DFT results

formula, space group, system, functional, remark, result
GaN, -, "complex formed by a Be interstitial defect and a Mn atom occupying a Ga lattice site, charge +2, spin 2, about Cs symmetry, nucleus: Mn with 4 N at 1.93 to 2.21 Å, part of the defect and with the most spin", DD-PBE0 on HSE06 geometries, -, spin density integrated over the atom's Voronoi cell 3.826 electrons
monoclinic HfO2, P21/c, "complex formed by a Ta atom occupying a Hf lattice site and a Mg atom occupying a Hf lattice site, charge 0, spin 1/2, about C1 symmetry, nucleus: Ta with 7 O at 1.88 to 2.27 Å, part of the defect, 3.72 Å from the atom with the most spin", r2SCAN on HSE06 geometries, this charge is never the stable one, spin density integrated over the atom's Voronoi cell -0.001 electrons
4H-SiC, P63mc, "Mg on Si's site next to P on C's site, 4H polytype, charge 0, spin 1/2, on the quasi-cubic site of C and the quasi-cubic site of Si, about Cs symmetry, nucleus: C with 3 Si at 1.81 to 1.82 Å and 1 Mg at 2.03 Å, 3.56 Å from the atom with the most spin, mean of 2 alike", r2SCAN on HSE06 geometries, -, spin density integrated over the atom's Voronoi cell 0.039 electrons
Si, -, "complex formed by a Cr interstitial defect and Au at a substitutional site, charge -1, spin 2, about Cs symmetry, nucleus: Si with 4 Si at 2.36 Å, 6.08 Å from the atom with the most spin, mean of 2 alike", hybrid DFT (HSE06), sensitive to the k-mesh, spin density integrated over the atom's Voronoi cell -0.023 electrons; l = 0 projected spin population in the atom's PAW sphere -0.003 electrons; atomic p spin population ρp (PAW sphere) -0.009 electrons; atomic d spin population ρd (PAW sphere) -0.001 electrons
ordered Hf0.5Zr0.5O2, Pc, "complex formed by a Sc atom occupying a Hf lattice site and an Al atom occupying a Hf lattice site, polar orthorhombic phase, Hf and Zr in alternate (001) planes, charge -1, spin 1/2, about C1 symmetry, nucleus: Hf with 7 O at 2.05 to 2.25 Å, 3.65 Å from the atom with the most spin", r2SCAN on HSE06 geometries, this charge is never the stable one, spin density integrated over the atom's Voronoi cell -0.001 electrons
diamond-cubic Ge, Fd-3m, "Au on Ge's site, at the measured lattice, charge 0, spin 1/2, about Cs symmetry, nucleus: Ge with 3 Ge at 2.43 to 2.48 Å and 1 Au at 2.48 Å, with the most spin, mean of 2 alike", PBEsol on HSE06 geometries, sensitive to the k-mesh, spin density integrated over the atom's Voronoi cell 0.103 electrons
rutile SnO2, P42/mnm, "W atom occupying a Sn lattice site, charge +1, spin 1/2, about D2h symmetry, nucleus: W with 6 O at 1.95 to 1.99 Å, part of the defect and with the most spin", DD-PBE0 on HSE06 geometries, sensitive to the k-mesh, spin density integrated over the atom's Voronoi cell 0.754 electrons
GaP, -, "complex formed by a Zn atom occupying a Ga lattice site and a Mg atom occupying a Ga lattice site, charge -1, spin 1/2, about Cs symmetry, nucleus: P with 3 Ga at 2.33 to 2.35 Å and 1 Mg at 2.48 Å, 4.05 Å from the atom with the most spin", r2SCAN on HSE06 geometries, probably depends on the cell's size, spin density integrated over the atom's Voronoi cell 0.048 electrons
monoclinic ZrO2, -, "complex formed by an O monovacancy and a Nb atom occupying a Zr lattice site, charge 0, spin 1/2, on the O site with 4 Zr at a mean 2.21 Å, about C1 symmetry, nucleus: Zr with 7 O at 2.05 to 2.27 Å, 3.57 Å from the atom with the most spin", hybrid DFT (HSE06), -, spin density integrated over the atom's Voronoi cell 0.003 electrons; l = 0 projected spin population in the atom's PAW sphere 0.001 electrons; atomic d spin population ρd (PAW sphere) 0.002 electrons
hexagonal La2O3, -, "Y atom occupying a La lattice site, charge +1, spin 1/2, about C1 symmetry, nucleus: La with 7 O at 2.30 to 2.85 Å, 2.85 Å from the atom with the most spin", hybrid DFT (HSE06), -, spin density integrated over the atom's Voronoi cell 0.002 electrons; atomic p spin population ρp (PAW sphere) 0.003 electrons; atomic d spin population ρd (PAW sphere) -0.002 electrons; f-orbital spin population in the atom's PAW sphere 0.001 electrons
β-Si3N4, -, "complex formed by a Hf atom occupying a Si lattice site and an Al atom occupying a Si lattice site, charge 0, spin 1/2, about Cs symmetry, nucleus: Si with 4 N at 1.69 to 1.77 Å, 3.39 Å from the atom with the most spin, mean of 2 alike", r2SCAN on HSE06 geometries, -, spin density integrated over the atom's Voronoi cell 0.000 electrons
cubic C, Fd-3m, "complex formed by Mg at a substitutional site and Ge at a substitutional site, charge +1, spin 1/2, about Cs symmetry, nucleus: C with 3 C at 1.51 to 1.53 Å and 1 Ge at 1.85 Å, 4.26 Å from the atom with the most spin", r2SCAN on HSE06 geometries, -, spin density integrated over the atom's Voronoi cell 0.085 electrons